Calculated properties

Formula & System & Method & Remark & Result \\
\hline
In-Ga-Zn oxide (amorphous, 2:1:2 metal atomic ratio) & Ga atom (bonded to 4 O; 3.94 Å from the defect) at an O vacancy (charge +2; the missing O was bonded to 2 In and 1 Zn; nearest metals In at 2.2 Å, In at 2.3 Å, Zn at 2.5 Å, Zn at 2.9 Å and Ga at 3.5 Å) & DFT (r2SCAN) & such values missed their lab check; a learned potential made the glass & ⁷¹Ga QCC (C_Q) -17.6 MHz; η (EFG) 0.27 \\
amorphous Ga2O3 & Ga atom (bonded to 4 O; 3.62 Å from the defect) at an O vacancy (charge 0; the missing O was bonded to 3 Ga; nearest metals Ga at 1.4 Å, Ga at 1.7 Å, Ga at 2.3 Å, Ga at 3.0 Å and Ga at 3.6 Å) & HSE06 on r2SCAN geometries & such values missed their lab check; a learned potential made the glass & ⁷¹Ga QCC (C_Q) -21.7 MHz \\
a-In-Ga-O (cation ratio In:Ga = 2:1) & Ga atom (with a share of the trapped electrons; neighbours O at 1.82, 1.95 and 2.02 Å; nearest metal Ga at 2.49 Å; 2.31 Å from the defect) at an O vacancy holding one H (charge -1; as H on metal; the missing O was bonded to 2 In and 2 Ga; nearest metals In at 1.9 Å, Ga at 2.1 Å, In at 2.2 Å, Ga at 2.3 Å and Ga at 3.4 Å) & LAK on r2SCAN geometries & such values missed their lab check; a learned potential made the glass; it may ionize in a larger cell; metals trap two of the electrons, and in HSE06 such forms are almost never as stable as charge +1; includes a lasting rearrangement of the glass; the sign means little, as η is near 1 & ⁷¹Ga QCC (C_Q) 26.7 MHz; η (EFG) 0.95 \\
a-Ga-Zn-O (cation ratio Ga:Zn = 2:1) & Ga atom (bonded to 4 O; to 5 O without the defect; 2.14 Å from the defect) at an O vacancy (charge +2; the missing O was bonded to 2 Ga and 2 Zn; nearest metals Ga at 2.1 Å, Ga at 2.3 Å, Zn at 2.4 Å, Zn at 2.7 Å and Ga at 3.6 Å) & LAK on r2SCAN geometries & such values missed their lab check; a learned potential made the glass & ⁷¹Ga QCC (C_Q) -13.8 MHz \\
amorphous In-Ga oxide (In:Ga = 3:1) & Ga atom (bonded to 4 O; 2.36 Å from the defect) at interstitial H (charge -1; as a hydroxyl; nearest metals Ga at 2.4 Å, In at 2.4 Å, In at 2.5 Å, In at 2.7 Å and In at 3.5 Å) & HSE06 on r2SCAN geometries & such values missed their lab check; a learned potential made the glass; metals trap two of the electrons, and in HSE06 such forms are almost never as stable as charge +1; includes a lasting rearrangement of the glass & ⁷¹Ga QCC (C_Q) 26.1 MHz \\
a-Ga-Zn-O (cation ratio Ga:Zn = 5:1) & Ga atom (bonded to 5 O; 3.50 Å from the defect) at an O vacancy (charge 0; the missing O was bonded to 3 Ga; nearest metals Ga at 1.3 Å, Ga at 1.4 Å, Ga at 3.0 Å, Ga at 3.2 Å and Ga at 3.5 Å) & DFT (r2SCAN) & such values missed their lab check; a learned potential made the glass; includes a lasting rearrangement of the glass & ⁷¹Ga QCC (C_Q) 10.4 MHz; η (EFG) 0.80 \\
a-In-Ga-O (cation ratio In:Ga = 1:5) & Ga atom (bonded to 5 O; 3.77 Å from the defect) at an O vacancy (charge 0; the missing O was bonded to 1 In and 2 Ga; nearest metals Ga at 1.5 Å, In at 1.8 Å, Ga at 2.3 Å, Ga at 3.2 Å and Ga at 3.4 Å) & HSE06 on r2SCAN geometries & such values missed their lab check; a learned potential made the glass & ⁷¹Ga QCC (C_Q) 16.9 MHz \\
In-Ga-Zn oxide (amorphous, 2:3:1 metal atomic ratio) & Ga atom (bonded to 4 O; 3.13 Å from the defect) at an O vacancy holding one H (charge +1; as H on metal; the missing O was bonded to 1 In, 2 Ga and 1 Zn; nearest metals Ga at 1.8 Å, Zn at 2.2 Å, In at 2.4 Å, Ga at 3.1 Å and Zn at 3.5 Å) & LAK on r2SCAN geometries & such values missed their lab check; a learned potential made the glass; includes a lasting rearrangement of the glass & ⁷¹Ga QCC (C_Q) -23.8 MHz \\